DFT results

Formula, Space group, Case, Theory, Remark, Result
Sc2ZrIn, P4/mmm, "(001) biaxial strain, ε = -1%", r2SCAN meta-GGA, -, lowest optical phonon frequency at Γ (imaginary shown as negative) 108.9 cm-1
Al4P2AsSb, P-4m2, -, r2SCAN meta-GGA, -, density 3.289 g/cm^3; mean NN distance 2.439 angstrom; a-axis length 4.029 angstrom; unit cell dimension c 11.40 angstrom; average distance from the Al site to its 4 nearest neighbors 2.470 angstrom
Mg5CdTe2SSe3, Pmm2, -, HISS, doubtful: it includes the strain energy of another functional's geometry, "energy of mixing ΔE_mix (reference states: Mg5CdS3Se3 and Mg5CdTe3Se3, both in space group Pmm2) 17.70 meV/atom"
SnPb3Cl8, Cm, -, DFT (PBEsol), -, V/N 28.6 Å^3/atom
CsK4H5, C2/m, -, MACE-MPA-0 (machine-learned potential), -, arithmetic mean of the Voigt and Reuss shear moduli 10.70 GPa; VRH Young's modulus 27.22 GPa; ν (Hill average) 0.272; longitudinal sound velocity vl (polycrystalline) 4.122 km/s; transverse wave speed cT in a polycrystalline solid 2.308 km/s; θD from elastic constants 264.0 K
HfNi4Pt, F-43m, -, r2SCAN meta-GGA, -, formation enthalpy -0.51 eV atom⁻¹
K3Ta2BiO9, P-3m1, +0.75% biaxial strain in the (0001) plane, HSE06 hybrid DFT, -, lowest optical phonon frequency at Γ (imaginary shown as negative) 129.6 cm-1
HfZrGe2O8, Cm, external pressure of 5 GPa, optB88-vdW, -, V/N 12.2 Å^3/atom
TaV2N3, P4/mmm, -, DFT (PBEsol), -, bulk modulus B0 288 GPa
Ra2SO, Imm2, -, r2SCAN+D4, -, formation enthalpy -2.33 eV atom⁻¹
BiSb, R3m, -, HISS, -, lowest optical phonon frequency at Γ (imaginary shown as negative) 118.4 cm-1
Zn2GaPN4, I-4, +2% biaxial strain in the (001) plane, r2SCAN meta-GGA, without LO-TO splitting, maximum zone-center phonon frequency (no LO-TO splitting) 870 cm-1